Simulation summary

[r2SCAN on r2SCAN+rVV10 geometries] α-cristobalite SiO2 (101) with silanol number αOH = 4.9 nm⁻² (single silanols), surface O atom (bonded to Si, and to Hf of the adsorbate; 0.3 Å below the adsorbate-free surface's top heavy atom) beside the adsorbed product of the step O-HfCl3* + MeOH → O-HfCl2(OMe)* + HCl (earlier: HfCl4 binds at O-H and loses Cl as HCl), surface coverage 0.61 nm⁻² (remark: the product may have lower forms): Bader charge of O (ground state) = -1.44 e, Bader charge of O (with the core hole, counting its charge) = -0.82 e